1T-PdTe2, uniaxial strain ε = +2% along [11-20] by SevenNet-l3i5 (machine-learned potential) (remark: without LO-TO splitting) => highest phonon wavenumber at q = 0 (without LO–TO splitting) 158 cm-1
LaRh2In2B (space group P4/mmm), in the unit cell of LaCo2In2B by r2SCAN (remark: without LO-TO splitting) => highest phonon wavenumber at q = 0 (without LO–TO splitting) 523 cm-1
MgHfIrZn (space group F-43m) by PET-OMAD-S (machine-learned potential) (remark: without LO-TO splitting) => highest phonon wavenumber at q = 0 (without LO–TO splitting) 283 cm-1
BiGaO3 (space group Pcca), +0.75% biaxial strain in the (010) plane by r2SCAN (remark: without LO-TO splitting) => highest phonon wavenumber at q = 0 (without LO–TO splitting) 735 cm-1
NiCoO2 (space group R-3m), +3.6% biaxial strain in the (0001) plane by PBEsol (remark: without LO-TO splitting) => highest phonon wavenumber at q = 0 (without LO–TO splitting) 722 cm-1
AgTlSe2O8 (space group C2/m) by PBEsol (remark: without LO-TO splitting) => highest phonon wavenumber at q = 0 (without LO–TO splitting) 878 cm-1
Cs2La2ZnCdSe6 (space group Amm2), in the unit cell of Cs2La2ZnCdTe6 by PBEsol (remark: without LO-TO splitting) => highest phonon wavenumber at q = 0 (without LO–TO splitting) 217 cm-1
As4Te3 (space group R-3m), at a pressure of 1.5 GPa by r²SCAN+D3(BJ) (remark: without LO-TO splitting) => highest phonon wavenumber at q = 0 (without LO–TO splitting) 231 cm-1
MgCd2HgS4 (space group I-42m) by r2SCAN (remark: without LO-TO splitting) => highest phonon wavenumber at q = 0 (without LO–TO splitting) 344 cm-1
TiRuAuSn (space group I-4m2) by PET-OMAD-S (machine-learned potential) (remark: without LO-TO splitting) => highest phonon wavenumber at q = 0 (without LO–TO splitting) 241 cm-1
Be2SSe (space group I-42d), at a pressure of 16 GPa by PBEsol (remark: without LO-TO splitting) => highest phonon wavenumber at q = 0 (without LO–TO splitting) 732 cm-1
Bi2ScAlO6 (space group R3), -0.75% biaxial strain parallel to (0001) by r2SCAN (remark: without LO-TO splitting) => highest phonon wavenumber at q = 0 (without LO–TO splitting) 725 cm-1
Ag5H3F2 (space group C2/m) by PBEsol (remark: without LO-TO splitting) => highest phonon wavenumber at q = 0 (without LO–TO splitting) 813 cm-1
BePbS2 (space group Pmc21) by r2SCAN (remark: without LO-TO splitting) => highest phonon wavenumber at q = 0 (without LO–TO splitting) 560 cm-1
LiZnSb (space group F-43m) by PBEsol (remark: without LO-TO splitting) => highest phonon wavenumber at q = 0 (without LO–TO splitting) 291 cm-1
AgAlS2 (space group Pna21), at a pressure of 2 GPa by r2SCAN (remark: without LO-TO splitting) => highest phonon wavenumber at q = 0 (without LO–TO splitting) 475 cm-1
LaNiZnSi (space group R3m) by PET-OMat-S (machine-learned potential) (remark: without LO-TO splitting) => highest phonon wavenumber at q = 0 (without LO–TO splitting) 318 cm-1
CoS (space group F-43m) by rev-vdW-DF2 (remark: without LO-TO splitting) => highest phonon wavenumber at q = 0 (without LO–TO splitting) 400 cm-1
chalcopyrite ZnSnP2, uniaxial strain ε = -1.5% along [110] by r2SCAN (remark: without LO-TO splitting) => highest phonon wavenumber at q = 0 (without LO–TO splitting) 359 cm-1
MgInCu (space group P4/nmm) by PBEsol (remark: without LO-TO splitting) => highest phonon wavenumber at q = 0 (without LO–TO splitting) 247 cm-1
NbAu4 (space group I4/m), -2.4% uniaxial strain along [001], other dimensions held by r2SCAN (remark: without LO-TO splitting) => highest phonon wavenumber at q = 0 (without LO–TO splitting) 169 cm-1
ZnHgTe2 (space group P3m1), -1.5% biaxial strain parallel to (11-20) by SevenNet-l3i5 (machine-learned potential) (remark: without LO-TO splitting) => highest phonon wavenumber at q = 0 (without LO–TO splitting) 168 cm-1
Al4AsSbBi2 (space group P2/m), at 1 GPa by PET-MAD-S 1.6 (machine-learned potential) (remark: without LO-TO splitting) => highest phonon wavenumber at q = 0 (without LO–TO splitting) 270 cm-1
HfNbGe2 (space group R-3m) by PET-MAD-S 1.6 (machine-learned potential) (remark: without LO-TO splitting) => highest phonon wavenumber at q = 0 (without LO–TO splitting) 257 cm-1
Nb3Mo3Al2C4 (space group P3m1) by PBEsol (remark: without LO-TO splitting) => highest phonon wavenumber at q = 0 (without LO–TO splitting) 662 cm-1
TiPd7 (space group Fm-3m), -1.5% biaxial strain parallel to (001) by PBEsol (remark: without LO-TO splitting) => highest phonon wavenumber at q = 0 (without LO–TO splitting) 249 cm-1
Sc2YN3 (space group P-3m1) by r2SCAN (remark: without LO-TO splitting) => highest phonon wavenumber at q = 0 (without LO–TO splitting) 634 cm-1
sinoite (Si2N2O), under +3.38% shear between [001] and [100] by PBEsol (remark: without LO-TO splitting) => highest phonon wavenumber at q = 0 (without LO–TO splitting) 1052 cm-1
In3Ga (space group Pm-3m) by PBEsol (remark: without LO-TO splitting) => highest phonon wavenumber at q = 0 (without LO–TO splitting) 122 cm-1
Cu2MoBr6 (space group R-3) by r²SCAN+D3(BJ) (remark: without LO-TO splitting) => highest phonon wavenumber at q = 0 (without LO–TO splitting) 224 cm-1
TaNbMo2 (space group P4/mmm) by SevenNet-l3i5 (machine-learned potential) (remark: without LO-TO splitting) => highest phonon wavenumber at q = 0 (without LO–TO splitting) 193 cm-1
ZrNb2Al (space group P4/mmm) by PET-OMAD-S (machine-learned potential) (remark: without LO-TO splitting) => highest phonon wavenumber at q = 0 (without LO–TO splitting) 321 cm-1